Calculated properties

According to r²SCAN with HSE06 band edges, C on the N site in chalcopyrite Ga₀.₅Al₀.₅N has a unpaired electrons (charge +1) of 2, a unpaired electrons (charge 0) of 1 and a unpaired electrons (charge -1) of 0.00.
At the r²SCAN with HSE06 band edges level, Cl on the O site in monoclinic dibarium titanate (4e site (0.14, 0.68, 0.64)) (remark: further charges may be stable) shows a unpaired electrons (charge +1) of 0.00, a unpaired electrons (charge 0) of 1 and a unpaired electrons (charge -1) of 0.00.